DFT-PBE predicts that Si2Sr (R-3m) has a density of states within about 0.2 eV of the Fermi energy of 0.212 states/eV per atom and an average Fermi velocity of 4.355 10⁵ m/s.
DFT (LDA) predicts that MoS4V (C2/m) has a density of states within about 0.2 eV of the Fermi energy of 0.486 states/eV per atom.
DFT-PBE gives CHf2N3Zr2 (R-3m) (+3% biaxial strain in the (0001) plane, other dimensions held) a density of states within about 0.2 eV of the Fermi energy of 0.331 states/eV per atom, an energy difference ΔE with respect to the unstrained lattice of 37.34 meV/atom and a mean in-plane stress (negative in compression) of 15.52 GPa.
DFT-PBEsol predicts that CoAl3 (Pm-3m) has a density of states within about 0.2 eV of the Fermi energy of 0.373 states/eV per atom and an average Fermi velocity of 5.515 10⁵ m/s.
DFT (LDA) predicts that CuGaS2 (P3m1) (-1% biaxial strain in the (10-10) plane) (remark: doubtful: the average over energy may be far from the value at the Fermi level itself, and can even change the other way) has a density of states within about 0.2 eV of the Fermi energy of 0.150 states/eV per atom.
DFT-PBEsol gives B2 CoFe (Pm-3m) a density of states within about 0.2 eV of the Fermi energy of 0.792 states/eV per atom, an average Fermi velocity of 3.340 10⁵ m/s, a spin polarization near E_F of -63.47 %, a maximum spin magnetic moment on a single atom of 2.725 μB and a total-energy difference E − E_P21/m of -46.04 meV/atom. Experiment gives it an ordered moment of 2.8 μB (for Fe, ordered alloy, approximate, neutron diffraction and magnetization).
DFT-PBE predicts that L10 MnGa (P4/mmm) (at 9 GPa) has a density of states within about 0.2 eV of the Fermi energy of 0.449 states/eV per atom, an average Fermi velocity of 5.368 10⁵ m/s, a spin polarization near E_F of -25.17 % and a maximum spin magnetic moment on a single atom of 2.377 μB.
DFT-PBE gives Al2AsN (Pmn21) (+2% uniaxial strain along [100], other dimensions held) a density of states within about 0.2 eV of the Fermi energy of 0.071 states/eV per atom.